According to r2SCAN+rVV10, the reaction SiH4(g) → SiH3* + H* (dissociative adsorption) at the two atoms of one dimer (bare Si and bare Si) on clean Si(001)-2×1, calculated in a cell of four dimers (1.18 nm² surface cell) (remark: this method missed its lab check on barriers) has a barrier height referenced to the adsorbed state of 0.22 eV, a transition-state energy relative to the separated reactants of -0.19 eV and an Ea,rev of 2.04 eV.
At the r2SCAN+rVV10 level, the reaction O-H* + HfI4 → O-HfI3* + HI at a full inhibitor layer of acetylacetone (enol) (bound by Hacac + OH* → C5H7O2* + H2O; 3.3 per nm²) on a-HfO₂ with an OH site density of 6.7 sites/nm² (1.19 nm² supercell) (remark: not checked against measurements; a surface atom is drawn up, over an unknown barrier; one patch of a glass that a learned potential made) shows an adsorbed-product state energy with respect to the isolated reactants of 0.06 eV and a ΔE, separated reactants → separated products of 0.45 eV.
According to rev-vdW-DF2, AlH3(N(CH3)3) adsorbed on Al/Rh-terminated RhAl(110) (remark: this method missed its lab check) has an adsorption energy E_ads (negative = bound) of -3.18 eV and a formation energy w.r.t. Al(s) + CH₄(g) + NH₃(g) + H₂(g) of -0.57 eV.
According to DFT-HSE06, a Si atom (bonded to 1 N at 1.71 Å, 1 H at 1.78 Å and 2 Si at 2.32 to 2.36 Å; bonded to the added H; 1.3 Å into the Si from the interface) at a regular Si-Si bond with added H (charge +1; 1.2 Å into the Si from the interface) in a stack of nitrided SiO2 on Si(001) (remark: one small model of the interface) has a net charge on Si from ground-state IAO population analysis of 0.67 e.
At the PBE0-D3(BJ) level, the gas-phase reaction Fe(dmap)3 → Fe(dmap)2 + dmap (dmap: 1-dimethylamino-2-propoxo) (remark: not checked against measurements; a ground state's spin is unsure) shows a bond strength as the dissociation enthalpy at T = 298 K of 245.2 kJ mol⁻¹ and a reaction entropy at 298 K and 1 bar of 222 J/(mol K).
According to rev-vdW-DF2//r2SCAN+rVV10, Cl₂/α-cristobalite SiO₂(101), surface groups: 2.4 OSiMe3 nm⁻² + 2.4 OH nm⁻² (coverage 0.61 per nm², reacted: split into CH3Cl (with CH3 from the surface, unbound) and Cl (on Si), 1 Cl-Cl bond opened) (remark: not checked against measurements; one of several forms of this termination; other products may be lower) has an adsorption energy with surface reaction, referenced to the gas-phase molecule (exothermic negative) of -2.46 eV.
At the r2SCAN ΔSCF level, a metal with a share of the trapped electrons at interstitial H (charge -1; with two electrons trapped on metals) in low-density amorphous structure of InGaZnO₄ at 4.75 grams per cubic centimetre (remark: not checked against measurements; a learned potential made the glass; without the cell's charged background, about 0.2 eV higher per unit of positive charge; most sites may ionize in a larger cell; some sites include a lasting rearrangement of the glass; most sites are probably less stable than at charge +1) shows a Zn 2p XPS binding-energy shift from the element's average in the defect-free film (mean over 7 Zn-occupied sites) of -0.17 eV, a Zn 2p binding energy minus its mean value in the defect-free film (minimum over 7 Zn sites) of -0.43 eV and an Eb(Zn 2p, highest of 7 Zn sites) − Eb(Zn 2p, defect-free film mean) of 0.23 eV.
At the harmonic transition-state theory on optB88-vdW//rev-vdW-DF2 level, the reaction Ir(cyclo[CH2CHCHCHCHCH])(MeCp)* → Ir(MeCp)* + cyclo[CH2CHCHCHCHCH]* on Ir(111) (remark: the same calculation in rev-vdW-DF2 missed its lab check on barriers; the barrier may be far too high, as the path may not begin at the reactant's lowest pose) shows a decadic logarithm of the forward rate coefficient in s⁻¹ at 200 °C of 6.8, a decadic logarithm of the forward rate coefficient in s⁻¹ at 300 °C of 8.0, a decadic logarithm of the forward rate coefficient in s⁻¹ at 400 °C of 8.9 and a log10 of the site-normalized backward rate constant in s⁻¹ at unit coverages, 300 °C of -0.9.
At the HSE06 on r2SCAN geometries level, an O atom (bonded to 4 In at 2.07 to 2.21 Å) in In₂O₃ (amorphous) (sample 3, generated by quenching, no defect introduced) (remark: such values missed their lab check; a learned potential made the glass; the sign means little, as η is near 1) shows a ¹⁷O NMR quadrupolar coupling parameter C_Q of 2.99 MHz.
According to PBEsol on HSE06 geometries, hydrogen at an interstitial site neighboring a monovacancy (Hᵢ–V_C) in diamond (C) (charge state -1, S = 1, approximately C_3v symmetry) (remark: such values missed their lab check; not corrected for spin contamination) has an axial ZFS DSS from the spin-spin interaction alone of 2948 MHz and a magnitude of the zero-field splitting parameter E (spin-spin contribution only) of 0.00 MHz.
At the ωB97M-V/SMD//B3LYP-D4 level, bond-breaking attack by aqueous F⁻ on the Si–O bond of the Zr-silicate model cluster Si(OH)₃–OZr(OH)₃ (explicit solvation by 3 further H2O, 1 mol dm⁻³ etchant, associative mechanism as an alternative to the lowest route found) (remark: this method missed its lab check; the metal has fewer neighbors than in many solids, so may react far more easily than its film; the metal may hold too few waters; forms with a further bridge, which can be much lower, were left out) shows a ΔG‡ at 25 °C (maximum rise in G from the reactants or any prior minimum) of 69.2 kJ mol⁻¹.
According to DFT-r2SCAN, an In atom (bonded to 6 O; 3.91 Å from the defect) at interstitial H (charge +1; as a hydroxyl; nearest metals In at 2.3 Å, In at 2.5 Å, In at 2.6 Å, Ga at 2.6 Å and In at 3.2 Å) in amorphous In-Ga-Zn-O (In:Ga:Zn = 5:1:3) (remark: not checked against measurements; a learned potential made the glass; without the cell's charged background, about 0.2 eV higher per unit of positive charge; with the core hole its sign may differ) has an initial-state In 1s core-level binding energy shift relative to the In average in the defect-free film of 0.43 eV and an initial-state chemical shift of the In 1s XPS binding energy from the same atom's defect-free value of 0.04 eV.